Compound  System  Method  Remark  Result
bare (0001) face of ruthenium  reaction RuO4 → RuO3* + O* at a full inhibitor layer of butanoic acid (bound by nPrCOOH → C4H7O2* + ½ H2; 6.3 per nm²), 1.57 nm² cell, gas at 10 Pa  transition-state theory on rev-vdW-DF2//r2SCAN+rVV10  not checked against measurements; from a constrained structure, not a true saddle; the adsorbed precursor is ionized, so this holds only at about one per cell; the inhibitors move aside, over an unknown barrier; the rate leaves out the wait in a deeper state, so may be far too fast; the top may be a constrained point on the way into the layer; with estimated vibrations  log10 of the forward rate constant from the adsorbed state (s⁻¹) at 250 °C -13.7
bare (111) face of copper  reaction Ru(tmm)(CO)3 → Ru(tmm)(CO)2* + CO* (Ru(tmm)(CO)3 = tricarbonyl(trimethylenemethane)ruthenium) at a full inhibitor layer of benzotriazole (bound by benzotriazole → C6H4N3* + ½ H2; 4.7 per nm²), 1.48 nm² cell, gas at 10 Pa  transition-state theory on rev-vdW-DF2//r2SCAN+rVV10  not checked against measurements; a surface atom is drawn up, over an unknown barrier; from a constrained structure, not a true saddle; with estimated vibrations  log10 of the forward rate constant from the adsorbed state (s⁻¹) at 250 °C -15.5; decadic logarithm of the reaction probability per incident molecule at 250 °C -30.7
a-HfO<sub>2</sub> (6.7 OH/nm²)  reaction [C4H9S]* + HfCpCl3 → Cl* + [C4H9S]Hf(C5H5)Cl2 (HfCpCl3 = trichloro(cyclopentadienyl)hafnium) at a full inhibitor layer of butanethiol (bound by BuSH + OH* → C4H9S* + H2O; 3.3 per nm²), less one molecule per cell,, 1.19 nm² cell, gas at 10 Pa  transition-state theory on rev-vdW-DF2//r2SCAN+rVV10  not checked against measurements; an unconfirmed saddle; one patch of a glass that a learned potential made; with estimated vibrations  log10 of the forward rate constant from the adsorbed state (s⁻¹) at 250 °C -1.0
bare (110) face of tungsten  reaction HfI4 → HfI4* (between the inhibitors) at a full inhibitor layer of pyridine (bound by pyridine → C5H4N* + ½ H2; 4.7 per nm²), less one molecule per cell,, 1.48 nm² cell, gas at 10 Pa  transition-state theory on optB88-vdW//r2SCAN+rVV10  not checked against measurements; from a constrained structure, not a true saddle; the inhibitors move aside, over an unknown barrier; the top may be a constrained point on the way into the layer; with estimated vibrations  log10 of the forward rate constant from the adsorbed state (s⁻¹) at 250 °C 9.8
a-SiO<sub>2</sub> (4.1 OH/nm²)  reaction Mo(MeCp)(CO)2(NO) → Mo(MeCp)(CO)(NO)* + CO (Mo(MeCp)(CO)2(NO) = dicarbonyl(methylcyclopentadienyl)(nitrosyl)molybdenum) at a full inhibitor layer of acetic acid (bound by AcOH + OH* → C2H3O2* + H2O; 3.4 per nm²), less one molecule per cell,, 1.45 nm² cell, gas at 10 Pa  transition-state theory on ωB97M-V//r2SCAN+rVV10  not checked against measurements; an unconfirmed saddle; one patch of a glass that a learned potential made; the slab has a lower form; with estimated vibrations  log10 of the forward rate constant from the adsorbed state (s⁻¹) at 250 °C -4.3